Calculated properties

Within DFT (PBEsol), Ge_i^0 in Co7Ge2Si2 (P-6m2, #187) (supercell size: 33 atoms) is found to have a density of states within about 0.4 eV of the Fermi level of 0.992 states/eV per atom and a largest spin moment on one atom of 0.000 μB.
TiNbWRu (Pmmm, #47) was studied in HSE06 hybrid DFT, where its density of states within about 0.4 eV of the Fermi level equals 0.507 states/eV per atom.
Cu_Mo in D019 MoCo3 (25% Cu-doped) was studied in r2SCAN meta-GGA, where its density of states within about 0.4 eV of the Fermi level equals 0.843 states/eV per atom, its spin polarisation near the Fermi level equals -29.61 %, its net spin moment of the cell equals 10.89 μB and its largest spin moment on one atom equals 1.524 μB.
LaPtGaN (P4/nmm, #129) was studied in OFR2, where its density of states within about 0.4 eV of the Fermi level equals 0.337 states/eV per atom.
FeCoNiB3 (Cm, #8) was studied in DFT (PBEsol), where its density of states within about 0.4 eV of the Fermi level equals 0.468 states/eV per atom, its spin polarisation near the Fermi level equals -3.05 % and its largest spin moment on one atom equals 0.627 μB.
Within DFT-LDA, Al_Ag^0 (next to 4 Ag and 6 Al) in YAg5Al7 (C2, #5) (supercell size: 26 atoms) is found to have a density of states within about 0.4 eV of the Fermi level of 0.280 states/eV per atom.
Within AM05, RuCo7Si8 (R3, #146) is found to have a density of states within about 0.4 eV of the Fermi level of 0.552 states/eV per atom.
W_Ti in TiCuSn4 (P4/mcc, #124) (site fraction 1/4) was studied in r2SCAN meta-GGA, where its density of states within about 0.4 eV of the Fermi level equals 0.530 states/eV per atom.